First-principles data

amorphous Al2O3 with 7.2 OH per nm², MoCl5 adsorbed on a full inhibitor layer of methanethiol (bound by MeSH + OH* → CH3S* + H2O; 4.5 per nm²), 1.11 nm² cell | rev-vdW-DF2//r2SCAN+rVV10 (remark: not checked against measurements; one patch of a glass that a learned potential made; the slab has a lower form) | energy of molecular adsorption, with negative values meaning bound -1.42 eV
amorphous Si3N4 with 4.3 NH2 and 4.3 NH per nm², HfCl4 adsorbed on a full inhibitor layer of benzoic acid (bound by PhCOOH + NH2* → C7H5O2* + NH3; 4.3 per nm²), less one molecule per cell,, 1.16 nm² cell | ωB97M-V//r2SCAN+rVV10 (remark: not checked against measurements; one patch of a glass that a learned potential made; the slab has a lower form) | energy of molecular adsorption, with negative values meaning bound -0.73 eV
clean W(110), pyridine adsorbed, 1.13 nm² cell | RPBE//r2SCAN+rVV10 (remark: not checked against measurements) | energy of molecular adsorption, with negative values meaning bound -1.32 eV
α-cristobalite SiO$_{2}$(101) surface with 4.9 OCH$_{3}$ groups per nm², butanethiol adsorbed, 1.63 nm² cell | ωB97M-V//r2SCAN+rVV10 (remark: not checked against measurements) | energy of molecular adsorption, with negative values meaning bound -0.55 eV